When CsVP2O7 (P2_1/c) is calculated with hybrid DFT (HSE06), the calculated Eg (direct) is 3.03 eV.
When Mg4SiTe6 (Cc) is calculated with hybrid DFT (HSE06), the calculated Eg (direct) is 1.37 eV, the calculated electronic band gap Eg with SOC included is 1.28 eV and the calculated smallest same-k valence-to-conduction gap with SOC is 1.28 eV.
We ran hybrid DFT (HSE06) on Ca3NiP2 (Pnma) and found that its calculated Eg (direct) is 0.52 eV, its calculated electronic band gap Eg with SOC included is 0.44 eV and its calculated smallest same-k valence-to-conduction gap with SOC is 0.52 eV.
When the calcium iron oxide Ca2Fe3O8 (P-1) is calculated with GW (G0W0 from r2SCAN), the calculated Eg (direct) is 2.12 eV, the calculated electronic band gap Eg with SOC included is 2.00 eV, the renormalisation factor Z at the valence-band maximum is 0.67 and the Z_CBM is 0.66.
We ran hybrid DFT (HSE06) on half-Heusler ZrCoSb and found that its calculated Eg (direct) is 2.52 eV, its calculated electronic band gap Eg with SOC included is 1.55 eV and its calculated smallest same-k valence-to-conduction gap with SOC is 2.41 eV.
When Na2Ca3PaTe6 (C2/m) is calculated with hybrid DFT (HSE06), the calculated Eg (direct) is 2.51 eV.
When the rubidium potassium rhodium chloride RbKRhCl6 (P312) is calculated with hybrid DFT (HSE06), the calculated Eg (direct) is 1.50 eV.
When the rubidium terbium dysprosium sulfide Rb2TbDyS4 (P2/m) is calculated with hybrid DFT (HSE06) (remark: 4f levels left out), the calculated Eg (direct) is 3.18 eV.
When Rb3Cd2Br3Cl4 (Immm) is calculated with hybrid DFT (HSE06), the calculated Eg (direct) is 3.59 eV and the calculated electronic band gap Eg with SOC included is 3.07 eV.
We ran hybrid DFT (HSE06) on Pu2Br3F2 (C2/m) and found that its calculated Eg (direct) is 0.36 eV.
We ran hybrid DFT (HSE06) on the cesium thallium scandium bromide CsTlSc2Br8 (R-3) and found that its calculated Eg (direct) is 4.79 eV, its calculated electronic band gap Eg with SOC included is 4.54 eV and its calculated smallest same-k valence-to-conduction gap with SOC is 4.66 eV.
When MgHfO3 (Cmcm) is calculated with hybrid DFT (HSE06), the calculated Eg (direct) is 4.59 eV, the calculated electronic band gap Eg with SOC included is 4.58 eV and the calculated smallest same-k valence-to-conduction gap with SOC is 4.58 eV.
We ran hybrid DFT (HSE06) on the sodium uranium oxide Na6UO6 (R-3) and found that its calculated Eg (direct) is 4.25 eV, its calculated electronic band gap Eg with SOC included is 3.90 eV and its calculated smallest same-k valence-to-conduction gap with SOC is 3.91 eV.
When C11H9NO4 (P2_1) is calculated with hybrid DFT (HSE06), the calculated Eg (direct) is 4.06 eV and the calculated electronic band gap Eg with SOC included is 4.06 eV.
When the sodium platinum bromide NaPtBr5 (C2/c) is calculated with r2SCAN+rVV10, the calculated Eg (direct) is 0.32 eV and the calculated electronic band gap Eg with SOC included is 0.37 eV.
We ran DFT (r2SCAN) on Ag2SeO4 (Fddd) and found that its calculated Eg (direct) is 1.11 eV.
We ran hybrid DFT (HSE06) on the potassium lithium gallium oxide K2Li3GaO4 (P2_1/c) and found that its calculated Eg (direct) is 5.35 eV and its calculated electronic band gap Eg with SOC included is 5.35 eV.
When Pb(XeF2)3(AsF6)2 (C2/m) is calculated with hybrid DFT (HSE06), the calculated Eg (direct) is 4.40 eV, the calculated electronic band gap Eg with SOC included is 4.29 eV and the calculated smallest same-k valence-to-conduction gap with SOC is 4.31 eV.
When Fr3Br2F (Cmcm) is calculated with r2SCAN+rVV10, the calculated Eg (direct) is 3.90 eV, the calculated electronic band gap Eg with SOC included is 3.78 eV and the calculated smallest same-k valence-to-conduction gap with SOC is 3.78 eV.
When RbNp(SO4)2 (P2_1/c) is calculated with hybrid DFT (HSE06), the calculated Eg (direct) is 4.08 eV.
When the potassium cerium manganese oxide K2CeMnO4 (P2/m) is calculated with hybrid DFT (HSE06), the calculated Eg (direct) is 2.93 eV.
When K5RhO4F2 (Amm2) is calculated with hybrid DFT (HSE06), the calculated Eg (direct) is 2.64 eV and the calculated electronic band gap Eg with SOC included is 2.58 eV.
When Ca5MnSe6 (C2/m) is calculated with r2SCAN+rVV10, the calculated Eg (direct) is 2.40 eV.
We ran r2SCAN+rVV10 on C10H14NO5P (P2_1) and found that its calculated Eg (direct) is 4.18 eV.
When the calcium copper nitride CaCuN (P4_2/mmc) is calculated with hybrid DFT (HSE06), the calculated Eg (direct) is 1.43 eV and the calculated electronic band gap Eg with SOC included is 1.37 eV.
We ran hybrid DFT (HSE06) on the rubidium potassium sodium oxide RbKNa2O2 (P-3m1) and found that its calculated Eg (direct) is 3.25 eV and its calculated electronic band gap Eg with SOC included is 3.24 eV.
When Zr2TeSe3 (C2/m) is calculated with hybrid DFT (HSE06), the calculated Eg (direct) is 0.45 eV, the calculated electronic band gap Eg with SOC included is 0.23 eV and the calculated smallest same-k valence-to-conduction gap with SOC is 0.33 eV.
We ran hybrid DFT (HSE06) on the cesium palladium fluoride CsPd2F5 (Imma) and found that its calculated Eg (direct) is 2.66 eV.
We ran hybrid DFT (HSE06) on Sc2GeAt2 (R-3m) and found that its calculated Eg (direct) is 1.26 eV and its calculated electronic band gap Eg with SOC included is 0.00 eV.
When the cesium holmium sulfide CsHoS2 (R-3m) is calculated with hybrid DFT (HSE06) (remark: 4f levels left out), the calculated Eg (direct) is 3.65 eV.
When the thallium lead bromide Tl2PbBr4 (Pbam) is calculated with hybrid DFT (HSE06), the calculated Eg (direct) is 3.45 eV, the calculated electronic band gap Eg with SOC included is 2.89 eV and the calculated smallest same-k valence-to-conduction gap with SOC is 2.95 eV.
When the titanium selenide TiSe3 (P2_1/m) is calculated with hybrid DFT (HSE06), the calculated Eg (direct) is 0.71 eV, the calculated electronic band gap Eg with SOC included is 0.46 eV and the calculated smallest same-k valence-to-conduction gap with SOC is 0.67 eV.